At the DFT (r2SCAN) level, half-Heusler titanium nickel tin (space group F-43m, #216) shows a computed band gap of 0.54 eV.
At the DFT (r2SCAN) level, MoRuGa2Si2 (space group F222, #22) shows a net magnetic moment of 0.00 μB per atom.
According to DFT (r2SCAN), LiPd (space group P-6m2, #187) has a computed band gap of 0.00 eV.
According to r2SCAN+U, Cu2ZrO4 (space group I4_1/a, #88) has a formation energy of -2.08 eV per atom.